First-principles data

TaAl₂ (I4₁/amd) | r²SCAN | rigidity modulus 90 GPa | modulus of elasticity in tension 224 GPa